compound; case; functional; remark; result
amorphous multicomponent oxide with In, Ga and Zn cations in a mole ratio of 2:3:1; "In atom (neighbours O at 2.09, 2.11, 2.13, 2.19 and 2.19 Å; nearest metal Zn at 3.38 Å; 2.41 Å from the defect) at an O vacancy (charge +2; the missing O was bonded to 4 In; nearest metals In at 2.2 Å, In at 2.4 Å, In at 2.6 Å, Ga at 2.7 Å and In at 2.8 Å)"; LAK on r²SCAN geometries; "such values missed their lab check, which had only other elements; a learned potential made the glass"; "quadrupole coupling constant C_Q of ¹¹⁵In 251 MHz; quadrupolar asymmetry parameter η_Q 0.68"
dimerized Si0.5Ge0.5(100) (2×1) precovered with one H per dimer atom and loaded with an additional 3.3 HCl per nm²; recoil ejection of SiHCl from the surface, recoil group: whole SiHCl, direction: outward normal, Si-Ge bonds to surface: 2, depth of group's Si below highest atom: 3.49 Å, cell: 1.22 nm², temperature: 0 K; HSE06 on r²SCAN geometries; not checked against measurements; E_removal (neutral SiHCl to infinite separation, unrelaxed) 3.93 eV